Calculated properties

TlAl2AsO6 [P-3] was studied in r²SCAN+rVV10, where its shear modulus equals 39 GPa and its Young's modulus equals 94.7 GPa.
tetragonal Ruddlesden-Popper Sr3Hf2O7 (spin-unpolarized) was studied in PBE, where its shear modulus equals 78 GPa and its Young's modulus equals 196 GPa.
Li10Ca2O7 [P-3m1] was studied in r2SCAN, where its shear modulus equals 76 GPa and its Young's modulus equals 179 GPa.
V2CP MAX phase [P63/mmc] was studied in PBE, where its shear modulus equals 152 GPa and its Young's modulus equals 372 GPa.
SrPd2As2 [I4/mmm] was studied in PBE, where its shear modulus equals 32 GPa and its Young's modulus equals 86 GPa.
Ru2VGa [Fm-3m] was studied in r2SCAN, where its shear modulus equals 131.3 GPa and its Young's modulus equals 337 GPa.
SrZnSn [P63/mmc] was studied in r2SCAN, where its shear modulus equals 34 GPa and its Young's modulus equals 81 GPa.
Na2TiGeO5 [P4/nmm] was studied in r2SCAN, where its shear modulus equals 48 GPa and its Young's modulus equals 124 GPa.
Li3Be2B4 [C2/m] was studied in PBE, where its shear modulus equals 57 GPa and its Young's modulus equals 133 GPa.
SrCaRh4As4 [P4/mmm] (no spin) was studied in r2SCAN, where its shear modulus equals 25 GPa and its Young's modulus equals 67 GPa.
Within r²SCAN+rVV10, CsTl2VO4 [Imm2] is found to have a shear modulus of 8 GPa and a Young's modulus of 22 GPa.
Within r2SCAN, YAgSn [P63mc] is found to have a shear modulus of 46 GPa and a Young's modulus of 115 GPa.
Rb7Mn8F23 [Amm2] was studied in r²SCAN+U, where its shear modulus equals 29 GPa and its Young's modulus equals 76 GPa.
Within r²SCAN+rVV10, Hg3MoO6 [P-1] is found to have a shear modulus of 19 GPa and a Young's modulus of 49 GPa.
Cs2PbSnF6 [Fm-3m] was studied in r2SCAN, where its shear modulus equals 18 GPa and its Young's modulus equals 47 GPa.
MgThF6 [R-3] (spin-unpolarized) was studied in r²SCAN+rVV10, where its shear modulus equals 19 GPa and its Young's modulus equals 45 GPa.
BaSrIr2Sn2 [P4/nmm] was studied in r2SCAN, where its shear modulus equals 28 GPa and its Young's modulus equals 70 GPa.
Within r2SCAN, TaOsSb [F-43m] is found to have a shear modulus of 83.8 GPa and a Young's modulus of 221 GPa.
MgBe2N2 [P-3m1] was studied in PBE, where its shear modulus equals 164.5 GPa and its Young's modulus equals 380 GPa.
Within r2SCAN, TaIr5P [P4/mmm] is found to have a shear modulus of 169 GPa and a Young's modulus of 431 GPa.
Within r²SCAN+rVV10, AlOBr [Pmmn] is found to have a shear modulus of 36 GPa and a Young's modulus of 88 GPa.
Mo2SiS [P-6m2] was studied in PBE, where its shear modulus equals 114 GPa and its Young's modulus equals 288 GPa.
Within PBE, Zr3TaNi2 [Fmm2] is found to have a shear modulus of 33 GPa and a Young's modulus of 93 GPa.
Within PBE, Nd2FeOs3B4 [C2] is found to have a shear modulus of 59 GPa and a Young's modulus of 160 GPa.
Within r2SCAN, TaRh3B [Pm-3m] is found to have a shear modulus of 34 GPa and a Young's modulus of 98 GPa.
Cr3O2(BO3)2 [P-1] was studied in PBE, where its shear modulus equals 103 GPa and its Young's modulus equals 258 GPa.
Within PBE, DyPd2Sn [Fm-3m] is found to have a shear modulus of 21 GPa and a Young's modulus of 59 GPa.
Sc2RuB6 [P6/mmm] was studied in PBE, where its shear modulus equals 185 GPa and its Young's modulus equals 434 GPa.
Within r²SCAN+rVV10, LiBe2(BO3)F2 [P1] is found to have a shear modulus of 45 GPa and a Young's modulus of 103 GPa.
Within r2SCAN, Sc3CuAu2In3 [P-62m] is found to have a shear modulus of 57 GPa and a Young's modulus of 145 GPa.
Within r²SCAN+rVV10, manganese(III) orthophosphate (MnPO4) [C2221] is found to have a shear modulus of 26.3 GPa and a Young's modulus of 63 GPa.
Within r2SCAN, K2PdTeO5 [Imma] is found to have a shear modulus of 49 GPa and a Young's modulus of 126 GPa.